Calculated properties

With r²SCAN, we obtain for an O atom (bonded to 2 In, 1 Ga and 1 Zn; 3.31 Å from the defect) at interstitial H (charge -1; as H on metal; nearest metals Zn at 1.6 Å, In at 1.8 Å, In at 3.4 Å, In at 3.4 Å and Zn at 3.4 Å) in InGaZnO4 quenched into the amorphous state at 3 K ps⁻¹ (remark: such values missed their lab check; a learned potential made the glass; usually not the lowest form at this charge; includes a lasting rearrangement of the glass) a ¹⁷O NMR quadrupolar coupling parameter C_Q of -1.14 MHz and a quadrupolar asymmetry of 0.51.